According to r²SCAN+rVV10, Bi2CF2 (#164) has a Voigt–Reuss–Hill shear modulus of 33.25 GPa, a VRH Young's modulus of 88.62 GPa, an elastic tensor component C11 of 143.9 GPa, an elastic tensor component C12 of 93.12 GPa, an elastic tensor component C13 of 61.85 GPa and an elastic tensor component C33 of 100.9 GPa. According to rev-vdW-DF2, Au5Zn4Ge (#123) (under 4 GPa pressure) has an electronic density of states near the Fermi level (within about 0.2 eV) of 0.228 states/eV per atom. At the GFN1-xTB (tight binding) level, Ga3PAs2 (P-3m1) shows an elastic tensor component C44 of 36.71 GPa, a νH of 0.332, a polycrystalline longitudinal sound velocity of 4.410 km/s, a polycrystalline shear wave velocity of 2.213 km/s and a Debye temperature derived from elastic moduli of 276.1 K. At the DFT-r2SCAN level, Na2Nb2Se3S (P3m1) shows a calculated minimum direct energy gap of 1.078 eV. At the r²SCAN0 level, Li2AuTaSe2S2 (#42) shows a calculated Eg of 2.22 eV. At the DFT-r2SCAN level, LaYScGaC (#47) shows a unit-cell edge length a of 4.536 Å, a b lattice parameter of 5.004 Å, a lattice parameter c of 15.12 Å, a ρ of 5.144 g/cm³, a mean nearest-neighbor separation of 2.578 Å and a minimum first-shell distance around Sc of 2.268 Å. According to DFT-HSE06, Ni2Ag2Sn3 (#38) has a calculated Eg of 0.00 eV. According to r²SCAN+D3(BJ), AgSbS16F6 (C2/c) (at 1.5 GPa) has a longest Sb bond length in the first coordination shell of 1.901 Å and a ΔV/V of -7.944 %.